compound & symmetry & case & method & remark & result \\
\hline
surface-bound N$_{2}$ on aluminum-terminated Ni$_{2}$Al$_{3}$(10$\bar{1}$1) & - & - & optB88-vdW//rev-vdW-DF2 & the same calculation in rev-vdW-DF2 missed its lab check & adsorption energy (negative if bound) -1.35 eV; formation energy (against NH3(g) and H2(g)) 0.20 eV \\
4H-silicon carbide & - & N substituting for C neighboring S substituting for C, 4H polytype, charge 0, spin 1/2, on the hexagonal site of C and the quasi-cubic site of C, about Cs symmetry, nucleus: S with 4 Si at 2.15 to 2.46 Å, part of the defect, 2.33 Å from the atom with the most spin & HSE06 & probably depends on the cell's size; the isotropic part lacks core polarization & principal ³³S hyperfine value (smallest in size) 33.2 MHz; principal ³³S hyperfine value (middle in size) 33.5 MHz; principal ³³S hyperfine value (largest in size) 38.5 MHz \\
the gas-phase abstraction TiCpCl3 + SiCl3 → TiCpCl2 + SiCl4 & - & - & PW6B95-D3(BJ)//ωB97X-D3(BJ) & the same calculation in ωB97M-V missed its lab check on activation energies & activation enthalpy at 298 K (from separated reactants, doublet path) -25.7 kJ/mol \\
antiparallel vdW heterojunction of 1L CdCl$_{2}$ on 1L SnSe$_{2}$ during interlayer slip from AbC-AcB to AbC-BaC & - & sites lettered from the bottom, anions in capitals, strained to a common lattice & rev-vdW-DF2 & not checked against measurements & lattice constant 3.836 Å; change in the electrostatic potential step (vacuum above minus below) -8.8 mV; switchable 2D polarization (half the magnitude of the change in the vertical dipole per area) 0.039 pC/m \\
Cu interstitial near the SiO$_{2}$/Si$_{3}$N$_{4}$ interface & - & 0.5 Å into the amorphous SiO2 from interface 2, bonded to 2 N + 2 O at charge +2, bonded to 1 N + 1 O + 2 Si at charge -1 & HISS & one site in one model; a metastable level in HSE06; its depth differs with its charge; the same calculation in HSE06 missed its lab check & transition level above valence band of amorphous Si3N4 (+1/0) 4.16 eV \\
non-crystalline Ga-Zn oxide of metal composition Ga:Zn = 1:2 & - & Zn atom (neighbours O at 1.88, 1.98 and 2.20 Å; H at 1.94 Å; nearest metal Zn at 2.59 Å; 1.68 Å from the defect) at an O vacancy holding one H (charge 0; as H on metal; the missing O was bonded to 1 Ga and 3 Zn; nearest metals Zn at 1.7 Å, Zn at 2.0 Å, Zn at 2.1 Å, Ga at 2.2 Å and Zn at 3.3 Å) & r2SCAN & a learned potential made the glass; this form is never the stable one in HSE06 & net s spin on the atom (in its PAW sphere) 0.025 electrons; net p spin on the atom (in its PAW sphere) 0.029 electrons; net d spin on the atom (in its PAW sphere) 0.020 electrons \\
rutile germanium dioxide & P4$_{2}$/mnm, tetragonal & Tc substituting for Ge, charge +1, spin 1, about C2h symmetry, nucleus: O with 1 Tc at 1.91 Å and 2 Ge at 1.91 Å, 1.91 Å from the atom with the most spin, mean of 2 alike & HSE06 & the ground state is unsure & isotropic ¹⁷O hyperfine coupling a 3.51 MHz; axial ¹⁷O hyperfine coupling b (A∥ = a + 2b) 2.76 MHz; quadrupole coupling eQVzz/h of ¹⁷O 4.42 MHz; field-gradient asymmetry η 0.11; net spin on the atom (in its Voronoi cell) 0.006 electrons; net s spin on the atom (in its PAW sphere) -0.001 electrons \\
α-quartz SiO$_{2}$(10$\bar{1}$0) surface with 7.6 vicinal Si-OH groups per nm² & - & etch step (*O)3Si(OH) + HF(g) + NH3(g) → (*O)2SiF(OH) + *OH + NH3(g) (HF breaking the Si-O back bond, with NH3 as the proton's relay), 1.31 nm² cell & HSE06-D3(BJ)//r²SCAN+rVV10 with a CCSD(T) cluster correction & r2SCAN+rVV10 missed its lab check on barriers; a better way to the gas may need less; a higher saddle may lie on the way; a proton is already shared or passed in the adsorbed state & overall barrier (largest rise from any state to a later one, desorption included) 2.04 eV \\
clean α-Al$_{2}$O$_{3}$(0001) & - & Cl atom (in Cl2OW; bonded to W) of reacted WOCl4 (split into Cl2OW (on Al and O) and 2 × Cl (on Al)), coverage 0.73 per nm² & PBEsol ΔSCF on r²SCAN+rVV10 geometries & not checked against measurements; other products may be lower; less sure, as electrons probably drifted into a level that the hole pulls down & core-level Cl 2p3/2 binding-energy shift (relative to Cl bonded to W in gaseous WOCl4) -1.64 eV \\
barium-doped HfO$_{2}$ in the polar Pca2_1 phase, Ba on 6.25% of cation sites with compensating V_O on 3.12% of O sites & - & (111) film at -2% biaxial strain, one quasi-random Hf30Ba2O62 cell, single domain, axis 1 the long one and 3 along the polarization as counted from fluorite & r2SCAN & not checked against measurements & elastic constant C11 376 GPa; elastic constant C22 335 GPa; elastic constant C33 343 GPa; elastic constant C23 102 GPa; elastic constant C13 109 GPa; elastic constant C12 137 GPa \\
adsorbate-free Ru(0001) & - & surface Ru atom (bonded to 9 Ru, and to Cl of the adsorbate; level with the adsorbate-free surface's top heavy atom; one of 2 alike) beside intact adsorbed SiMe2Cl2, coverage 0.99 per nm² & RPBE ΔSCF on r²SCAN+rVV10 geometries & its lab check passed, but had no case like this; at best metastable, as a reacted form is lower & core-level Ru 3d5/2 binding energy (from the Fermi level, calibrated to one measured line) 279.69 eV; core-level Ru 3d5/2 binding-energy shift (relative to the substrate's own line) -0.30 eV \\
gas-phase dissociative electron attachment e⁻ + BCpMe2 → BCpMe⁻ + CH3 & - & - & PBE0-D3(BJ)//ωB97X-D3(BJ) & not checked against measurements & thermochemical threshold energy at 0 K 2.86 eV \\